[vdW-DF2] RbNaRuF6 (P312, trigonal): net moment = 0.2 μB per atom
[PBEsol] Co5Ni3 (Cmmm), +2.25% uniaxial strain along [100], other dimensions held: net moment = 1.3 μB per atom
[BEEF-vdW] MnIr3Ga4 (Im-3m) (remark: not the ground state): net moment = 0.1 μB per atom
[HSE06+D3(BJ)] C26H12Br4FeO2S12 (C2/c, monoclinic), -1% biaxial strain in the (001) plane: net moment = 0.1 μB per atom
[WC] PuGa (I4/mmm): net moment = 2.7 μB per atom
[r2SCAN] Mn2FeAl3 (P4/mmm, tetragonal), -2% biaxial strain in the (001) plane: net moment = 0.1 μB per atom
[mBEEF] HfFeHg4 (F-43m, cubic): net moment = 0.3 μB per atom
[r2SCAN] VHf3S4Te4 (P3m1, trigonal): net moment = 0.1 μB per atom
[r2SCAN] triiron boride (Fe3B) (I-42m, tetragonal), -1.2% biaxial strain in the (100) plane: net moment = 1.7 μB per atom
[r2SCAN] BaLaMn2S5 (P4/mmm, tetragonal), +0.75% biaxial strain in the (001) plane: net moment = 1.0 μB per atom
[r²SCAN-L] RuCoPtPd (Pmmm, orthorhombic): net moment = 0.9 μB per atom
[optB88-vdW] MnIrP (P-62m, hexagonal): net moment = 1.0 μB per atom
[vdW-DF-cx] TiNbCu4Al2 (P4/mmm) (remark: doubtful): net moment = 0.1 μB per atom
[LDA] Ti2Ag3 (I4/mmm), at 5 GPa: net moment = 0.0 μB per atom
[mBEEF] Sc2CrCu9 (P4/mmm, tetragonal), on the lattice of Sc2CrNi9: net moment = 0.4 μB per atom
[PBEsol] PbMn2Cl6 (P-31m, trigonal), +2% uniaxial strain along [0001], other dimensions held: net moment = 1.1 μB per atom
[HSE12] MnFe3PtNi (Pmm2, orthorhombic), at 7.5 GPa: net moment = 2.4 μB per atom
[MGGAC] La2FeZnO6 (R-3): net moment = 0.4 μB per atom
[PBEsol] CrPt2Cd (P4/mmm, tetragonal), +2.4% uniaxial strain along [110]: net moment = 0.0 μB per atom
[TM] PtPd3Ni4 (I4/mmm, tetragonal), +3% biaxial strain in the (001) plane: net moment = 0.6 μB per atom
[r2SCAN] TaW3Co8 (P-4m2, tetragonal): net moment = 1.3 μB per atom
[AM05+SOC] Mo2CrPtN (P4/mmm, tetragonal): net moment = 0.1 μB per atom
[r2SCAN] Zr2Mo2CrC5 (R3m), -2% uniaxial strain along [0001]: net moment = 0.2 μB per atom
[LDA] VAu6Cu (P4/mmm): net moment = 0.0 μB per atom